Computed values

When a neutral Mg vacancy in Ba3MgAg3 (P-1) (28-atom cell, from the pure elements) is calculated with SG4 (remark: doubtful: it includes the strain energy of another functional's geometry), the formation energy is 0.89 eV.
We ran r²SCAN on an aluminum-for-cobalt substitution (AlCo) in CoFe2Ni9 (P4/mmm) (sublattice concentration 1/4) and found that its lattice constant a is 3.515 Å, its lattice constant c is 10.49 Å, its mean distance from the doped site to its 12 nearest neighbours is 2.496 Å and its change in volume per atom is 0.323 %.
We ran PET-OMAD-S+D3(BJ) (machine-learned potential) on CdI6Sn2 (C2/m) and found that its shear modulus (Hill average) is 8.15 GPa, its Young's modulus (Hill average) is 21.46 GPa and its Poisson's ratio (Hill average) is 0.318.
When a bismuth-for-tin substitution (BiSn) in CoNa2O4Sn (P2/m) (sublattice concentration 1/4) is calculated with r²SCAN+rVV10, the net spin moment of the cell is 13 μB and the largest spin moment on one atom is 2.693 μB.